First-principles data

## alpha-SnS [Pnma], As substituting for Sn, 1 in 16
GGA-PBEsol results
remark: doubtful: it relaxed to a cell whose proportions differ from the given one's by over 8%
ΔE_sub: 1.47 eV

## YLuS₃(110) surface [Cmcm, no. 63], slab thickness = 7.1 Å
mBEEF results
remark: doubtful: it includes the strain energy of another functional's geometry
surface energy σ: 0.89 J m-2